Computed values

[r2SCAN+rVV10//rev-vdW-DF2] AlH2(CH3CH(CH3)O) adsorbed on Al-terminated Al3Ti(110) (remark: the same calculation in rev-vdW-DF2 missed its lab check): adsorption energy (negative if bound) = -2.66 eV, formation energy (against Al(s), CH4(g), H2O(g) and H2(g)) = -0.07 eV
[LC-ωPBE-D3(BJ)/SMD//B3LYP-D4] H3O⁺-mediated Si–C bond hydrolysis in SiF3–CH3 (low-k SiCOH cluster model) in aqueous solution, 6 further explicit waters, etchant at 1 mol/L, associative path (remark: this method missed its lab check; probably too high, as the hydronium must stay beside the bond): Gibbs energy barrier at 25 °C (largest rise from the reactants or any minimum reached first) = 154.9 kJ/mol, log10 of the Eyring rate per bond in s⁻¹ (25 °C, 1 mol/L of etchant) = -14.3
[scalar-relativistic MP2] pair of neutral H and Pb atoms in vacuum, lowest electronic state found, relative to the separate atoms (remark: not checked against measurements): interaction energy (0.3 Å apart) = 557.1 eV, interaction energy (0.35 Å apart) = 386.8 eV, interaction energy (0.4 Å apart) = 275.2 eV
[RPBE//rev-vdW-DF2] CCCHCHC(C)CC/Ru(10-15) (remark: the same calculation in rev-vdW-DF2 missed its lab check): formation energy (against CH4(g) and H2(g)) = 11.22 eV
[TASK on r2SCAN geometries] Se-doped InGaZnO4 (R3m, 2.78% of O sites substituted, 1.4×10²¹ cm⁻³), crystal with Ga and Zn in separate layers, periodic array of neutral dopants, site beside 1 Ga and 3 Zn, at the undoped r2SCAN lattice, site symmetry m, no spin-orbit coupling (remark: not checked against measurements; another form is close in energy, and other methods may prefer it; the valence band edge is ill-defined): calculated mean energy of the Se p level in the gap (above the valence band edge) = 0.27 eV, calculated bottom of the Se p level in the gap (above the valence band edge) = 0.03 eV, calculated top of the Se p level in the gap (above the valence band edge) = 0.49 eV, filling of the Se p level in the gap = 100 %, share on Se of the Se p level in the gap = 32 %
[RPBE//r2SCAN+rVV10] otherwise clean AlN(11-20), reaction OH* → O* + H* (decomposition of an adsorbed fragment; the group's H moves to a surface N atom that is three or more bonds from its site, and its O atom bonds to a surface Al atom that is two bonds from its site) at two bonded surface atoms (Al-OH and N-H), 1.07 nm² cell (remark: not checked against measurements): reaction energy = 1.23 eV
[DFT-r2SCAN] amorphous InZnO_x (In/Zn = 1/2), O atom (bonded to 2 In and 1 Zn; to 2 In and 2 Zn without the defect; 3.46 Å from the defect) at an O vacancy holding one H (charge +1; as H on metal; the missing O was bonded to 1 In and 2 Zn; nearest metals Zn at 1.9 Å, In at 2.0 Å, Zn at 2.0 Å, In at 3.2 Å and Zn at 3.3 Å) (remark: not checked against measurements; a learned potential made the glass; without the cell's charged background, about 0.2 eV higher per unit of positive charge; with the core hole its sign may differ): initial-state O 1s binding-energy shift (relative to its element's mean in the defect-free film) = -0.01 eV, initial-state O 1s binding-energy shift (relative to the same atom without the defect) = -0.16 eV
[HSE06 on r2SCAN+rVV10 geometries] Ruddlesden-Popper Sr3Ti2O7 with 2 Sr replaced by Ca per 2 formula units, lowest arrangement found, stress-free, space group Cc (remark: not checked against measurements): calculated band gap = 3.5 eV
[a collision-limit estimate on PBE0-D3(BJ)] gas-phase reaction YCl3(OMe2) → YCl3 + Me2O (remark: not checked against measurements): log10 of an upper bound on the high-pressure rate constant in s⁻¹ (200 °C) = 2.8, log10 of an upper bound on the high-pressure rate constant in s⁻¹ (300 °C) = 5.3, log10 of an upper bound on the high-pressure rate constant in s⁻¹ (400 °C) = 7.1
[a collision-limit estimate on ωB97M(2)//PBE0-D3(BJ)] gas-phase reaction Hf(NMe2)3(SMe) → Hf(NMe2)3 + SMe (remark: not checked against measurements): log10 of an upper bound on the high-pressure rate constant in s⁻¹ (200 °C) = -25.3, log10 of an upper bound on the high-pressure rate constant in s⁻¹ (300 °C) = -17.6, log10 of an upper bound on the high-pressure rate constant in s⁻¹ (400 °C) = -12.2
[r2SCAN+rVV10] adsorbed Au cluster of size n = 5 on Al(111), lowest heaped or upright form: shortest Au-Au distance within the cluster = 2.68 Å, shortest distance to a surface Al atom = 2.46 Å, net Bader charge on the cluster = -5.34 e, net Hirshfeld spin moment on the cluster = 0.0 μB, adhesion energy against the free cluster frozen in this shape (positive if bound) = 10.80 eV
[ωB97M-V//ωB97X-D3(BJ)] gas-phase dissociation GeMe2(OMe) → GeMe2 + OCH3 (remark: not checked against measurements; a structure keeps a stray imaginary mode): bond dissociation energy at 0 K = 2.56 eV
[ωB97M-V//ωB97X-D3(BJ)] the gas-phase dissociative ionization e⁻ + Si(O)HMe → Si(O)H⁺ (rearranged) + CH3 + 2 e⁻ (remark: not checked against measurements): thermochemical threshold energy at 0 K = 9.63 eV
[RPBE//rev-vdW-DF2] CNH* → CN* + H* on the Si-terminated (10-11) surface of hexagonal MoSi2: activation barrier from the adsorbed reactant = 1.21 eV
[r2SCAN+rVV10 on rev-vdW-DF2 geometries] one K atom on suspended single-layer 1H-NbS2 with two vertically aligned S vacancies, one per face (remark: this method missed its lab check; noisy, as this method makes the sheet falsely magnetic; a site away from the opening is lower): binding energy (at its deepest site, against the free atom, positive if bound) = 3.49 eV, energy relative to an adatom on the pristine sheet (at its deepest site) = 0.16 eV
[PBE0-D3(BJ)/SMD//B3LYP-D4] aqueous oxidation of the Si-Si bond of Si(OSiH3)2(SiH3)-SiH3 (a cluster model of silicon under its native oxide) by peracetic acid, 3 further explicit waters, etchant at 1 mol/L, multistep oxidation (remark: this method missed its lab check): Gibbs energy barrier at 25 °C (largest rise from the reactants or any minimum reached first) = 81.4 kJ/mol, log10 of the Eyring rate per bond in s⁻¹ (25 °C, 1 mol/L of etchant) = -1.5